DFT results

r2SCAN ΔSCF gives N on O's site next to interstitial Cu in monoclinic HfO2 (P21/c) (charge +2, on the O site with 3 Hf at 2.04 to 2.14 Å, atom: N with 1 Cu at 1.84 Å and 3 Hf at 2.15 to 2.20 Å, part of the defect) (remark: such values missed their lab check) a N 1s core-level binding energy shift relative to substitutional N on the O site in charge state -1 of 1.48 eV, a N 1s initial-state CLS vs. N_O (q = -1) of 1.85 eV and a final-state screening term in ΔEB(N 1s) relative to N_O(q = -1) of -0.37 eV.

HSE06 on r2SCAN+rVV10 geometries gives layered hexagonal Al0.75Sc0.25N co-doped with 8.33 cat% Zn and 8.33 cat% Hf, held flat (stress-free, one quasi-random Al28Sc12Hf4Zn4N48 cell) (remark: not checked against measurements) a ΔE relative to wurtzite of 74.0 meV per formula unit.

r2SCAN + T-matrix and Boltzmann transport gives an iron interstitial (Fe_i) in indium gallium zinc oxide (R3m) (ordered model, charge +3, 5 unpaired electrons, no free-carrier scattering, 1e20 defects/cm³, 300 K, relaxation-time approximation) (remark: this method missed its lab check on dopants that give free carriers; the defect's scattering is probably a little low; leaves out scattering by the defect's spin or reorientation; the real, disordered material conducts heat much less well) a Λph at 50% cumulative κph of 310 nm.

LAK on r2SCAN geometries predicts that an O atom (bonded to 4 In at 2.12 to 2.24 Å) in In-Zn-O in the amorphous phase (In:Zn at. ratio 5:1) (defect-free, quenched sample 6) (remark: such values missed their lab check; a learned potential made the glass) has a ¹⁷O C_Q of -2.02 MHz.